Simulation summary

formula, system, theory, remark, energy of substitution [eV]
indium monoantimonide-I, "selenium dopant on an antimony site, 1 in 16", PBE, doubtful: it includes the strain energy of another functional's geometry, -0.27